Simulation summary

When ordered Cs0.25Rb0.25Li0.5Cl [Amm2] is calculated with MS1 (remark: doubtful), the hole mass (harmonic mean over directions) is 1.804 m_e.
We ran N12 on ordered AlP0.5As0.25Sb0.25 [Amm2] and found that its hole mass (harmonic mean over directions) is 0.270 m_e, its shear modulus (Hill average) is 42.99 GPa, its Young's modulus (Hill average) is 108.4 GPa, its Poisson's ratio (Hill average) is 0.261 and its Vickers hardness (empirical estimate) is 6.491 GPa.
When Mg3SnSe4 [I-42m] is calculated with r2SCAN+D3(BJ), the hole mass (harmonic mean over directions) is 0.734 m_e.
When Cs1 F1 I1 [I4/mmm] is calculated with DFT-PBEsol, the hole mass (harmonic mean over directions) is 1.435 m_e, the shear modulus (Hill average) is 6.86 GPa, the Young's modulus (Hill average) is 18.33 GPa, the elastic constant C11 is 23.80 GPa and the elastic constant C12 is 9.83 GPa.
When I2 In1 Rb1 [C2/c] is calculated with DFT (LDA) (remark: doubtful), the hole mass (harmonic mean over directions) is 0.364 m_e and the highest zone-centre vibration of the computed cell is 110.6 cm⁻¹.
When O6 Pb2 Sn1 Ti1 [P4mm] is calculated with DFT-r2SCAN, the hole mass (harmonic mean over directions) is 0.693 m_e.
When Br4 Cs3 Fr2 H1 [Cm] is calculated with DFT-r2SCAN (remark: doubtful), the hole mass (harmonic mean over directions) is 2.836 m_e.
When Cu2 K1 Rb1 Te4 Zr1 [P2] is calculated with DFT-PBEsol, the hole mass (harmonic mean over directions) is 0.601 m_e, the shear modulus (Hill average) is 14.70 GPa, the Young's modulus (Hill average) is 37.15 GPa, the Poisson's ratio (Hill average) is 0.264 and the longitudinal speed of sound in a polycrystal is 2.952 km/s.